Q: What does r2SCAN give for Zr-site Nb (Nb_Zr) in GaCu2Zr (P63/mmc) (1 in every 8 substituted)?
A: The density of states within about 0.4 eV of the Fermi energy is 0.395 states/eV per atom.

Q: What does rVV10 give for Y2La3Se6 (C2/m) (remark: doubtful: it relaxed to a cell whose proportions differ from the given one's by over 8%)?
A: The density of states within about 0.4 eV of the Fermi energy is 0.379 states/eV per atom.

Q: What does GAM give for epsilon-Al8Fe5?
A: The density of states within about 0.4 eV of the Fermi energy is 0.499 states/eV per atom, the spin polarisation near the Fermi level is -43.15 % and the largest local magnetic moment (spin contribution) is 2.205 μ_B.

Task: estimate the HSE06 result for Bi substituting for Te (site 1 of 3) in a sheet of V2Te3 (16.7% Bi).
Answer: density of states within about 0.4 eV of the Fermi energy 0.243 states/eV per atom

Q: What does r2SCAN+SOC give for Ag substituting for In in LaNi2In (Pmma) (1 in 8)?
A: The density of states within about 0.4 eV of the Fermi energy is 0.664 states/eV per atom.

Q: What does OFR2 give for Co2RhNb8Sb4 (I-42m)?
A: The density of states within about 0.4 eV of the Fermi energy is 0.782 states/eV per atom.

Task: estimate the rev-vdW-DF2 result for Hf-site Nb (Nb_Hf) in Pd4HfSc3 (R-3m) (1 in every 4 substituted).
Answer: density of states within about 0.4 eV of the Fermi energy 0.838 states/eV per atom

Q: What does r2SCAN+rVV10 give for Fe3RuTa2 (P63/mmc)?
A: The density of states within about 0.4 eV of the Fermi energy is 0.974 states/eV per atom, the spin polarisation near the Fermi level is 4.15 % and the largest local magnetic moment (spin contribution) is 2.529 μ_B.

Task: estimate the r2SCAN+D3(BJ)-ATM result for Al-site Nb (Nb_Al) in B2 AlPd (1 in every 16 substituted).
Answer: density of states within about 0.4 eV of the Fermi energy 0.412 states/eV per atom

Task: estimate the PBEsol result for a neutral In antisite on the Ru site (In_Ru) (next to 6 Ru and 8 Ta) in InRu3Ta2 (P4/mmm) (periodic cell with 24 atoms).
Answer: density of states within about 0.4 eV of the Fermi energy 0.767 states/eV per atom

Q: What does r2SCAN give for WTi (R3) (remark: doubtful: the average over energy may be far from the value at the Fermi level itself, and can even change the other way)?
A: The density of states within about 0.4 eV of the Fermi energy is 0.944 states/eV per atom.

Q: What does HSE12s give for N-site O (O_N) in W2NCl8 (P-1) (1 in every 4 substituted)?
A: The density of states within about 0.4 eV of the Fermi energy is 0.243 states/eV per atom.